First-principles data

crystal	symmetry	case	method	directionally averaged isotopically pure lattice thermal conductivity κ_lat at 300 K from the Boltzmann transport equation with the PBEsol functional [W/(m·K)]	four-phonon scattering fraction for heat-carrying phonons at 300 K (BTE, PBEsol) [%]	phonon mean free path at 50% cumulative lattice thermal conductivity at 300 K (BTE, PBEsol) [nm]
Ca₂Ga₂O₅	No. 61	temperature: 300	GGA-PBEsol	2.22	13.0	22.5